crystal, symmetry, system, theory, result
Ti3Se5S, -, 2D form, r2SCAN, density of states within about 0.2 eV of the Fermi energy 0.176 states/eV per atom
cubic Laves phase YAl2, -, +1% biaxial strain in the (001) plane, r2SCAN, density of states within about 0.2 eV of the Fermi energy 0.529 states/eV per atom
LaScSb, "I4/mmm, No. 139", -, PBEsol, density of states within about 0.2 eV of the Fermi energy 1.468 states/eV per atom
FeCoNi, "I4mm, No. 107", -, PBEsol, density of states within about 0.2 eV of the Fermi energy 1.335 states/eV per atom; average vF 1.747 10⁵ m/s; spin polarization near EF -76.77 %; largest local spin magnetic moment μ_spin 2.645 μ_B